Simulation summary

ordered InAs0.5P0.5 (P3m1), (11-20) surface, 6.3 Å thick; PBE0@PBE; CBM depth below vacuum 3.6 eV
ZnSnO3 (C2/m); GGA-PBE; average distance d_avg from Sn to the 6 nearest atoms 2.112 Å
MgSiO3 (C2/m); SevenNet-0+D3(BJ) (machine-learned potential); bulk modulus B 118 GPa; vs lab value: MgSiO3 (perovskite (orthorhombic), Pnma): bulk modulus 246.4 GPa (298 K, adiabatic)
zinc-blende ZnSe (F-43m), (110) surface, 4.0 Å film; PET-OMAD-S (machine-learned potential); surface energy σ 0.3 J/m^2; vs lab value: surface energy 0.6 J/m² ((110) face, fracture energy, fracture experiments)
α-GeTe (R3m), (11-20) surface, 6.2 Å thick; HSE06@PBE; theoretical lowest direct band-gap energy E_dir 0.972 eV
Ca2MgCdSi4O12 (C2); PW91; electron band mass 0.44 m0
ordered Sc0.6Al0.4N (I4/mmm); GGA-PBE; volume per atom 10 Å³ per atom
beta-tin Si (I4_1/amd), In_Si center, 1 out of 48; r²SCAN; cell length a 4.800 Å; c-axis length 2.700 Å; mean distance between the dopant and its 6 nearest neighbours 2.809 Å; relative variation of the volume per atom 1.821 %
B2 LiMg; PET-OMat-S (machine-learned potential); enthalpy of formation -0.1 eV/atom
GaS, sheet; HSE06@PBE; CBM depth below vacuum 3.5 eV
Al2Ga4Se3S3 (Cm); r2SCAN+D3(BJ); average distance d_avg from Al to the 4 nearest atoms 2.366 Å
TaSe2 (P6_3/mmc), two-dimensional crystal, 2 layers thick; PBE+D3(BJ); average nearest-neighbor distance ⟨dNN⟩ 2.598 Å; vertical distance between the top and bottom atoms 9.730 Å; mean spacing of neighbouring layers 6.360 Å
VWSe2Te2 (P-6m2), Se_i× center, 24-atom simulation cell; rVV10; density of states N(E) averaged over approximately EF ± 0.4 eV 0.409 states/eV per atom; spin polarization near the Fermi level -9.81 %; net spin magnetic moment per cell 1.211 Bohr magnetons; largest single-site spin moment (m_max) 0.521 Bohr magnetons
ordered W0.5Mo0.5N (P3m1), S_N center (site 2 of 4), 1 out of 16; GGA-PBEsol; density of states N(E) averaged over approximately EF ± 0.4 eV 0.429 states/eV per atom
Mg2SnGeO6 (R3), neutral Ge vacancy, 40-atom cell; revTPSS; net spin magnetic moment per cell 4 Bohr magnetons; largest single-site spin moment (m_max) 0.512 Bohr magnetons
ZrHfC (Pmn2_1), Ta_Hf center, 1 out of 8; r²SCAN; substitution energy E_sub 0.2 eV
Ta2O5 (Cmmm), (010) surface, 6.5 Å thick; GGA-PBE; CBM depth below vacuum 3.6 eV; vs lab value: Ta2O5 (phase not stated): electron affinity 3.2 eV
ordered Sn0.2Si0.3Ge0.5 (Cm), Sb_Ge center (site 2 of 5), 1 out of 15; r²SCAN (remark: doubtful); substitution energy E_sub 0.6 eV
In2Ga2P3As (R3m); HSE; theoretical Eg 0.7 eV
M'-TaYO4 (P2/c), Ta_Y× center, 24-atom simulation cell; GGA-PBEsol; net spin magnetic moment per cell 2 Bohr magnetons; largest single-site spin moment (m_max) 0.879 Bohr magnetons
Ga3B3As2N4 (Cm); GGA-PBEsol; electron band mass 0.45 m0
GaLiS2 (Pna2_1), (010) surface, 7.9 Å thick; HSE06@PBE; CBM depth below vacuum 3.1 eV
ordered In0.5Ga0.5Se (R3m); PBE+D3(BJ); electron band mass 0.07 m0
MoNb2N3 (P-6m2), Nb_Mo× center, 24-atom cell, chemical potentials of the pure elements; MACE-MPA-0 (machine-learned potential); formation energy E_f -1.2 eV